Calculated properties

We ran r²SCAN+rVV10 on Ba3ThTl2Pb6 in P-3m1, No. 164 and found that its energy above competing phases is 64 meV/atom. We ran r2SCAN on LiLaMg2 in F-43m and found that its energy above competing phases is 20 meV/atom and its states at Fermi level is 0.33 per eV per atom.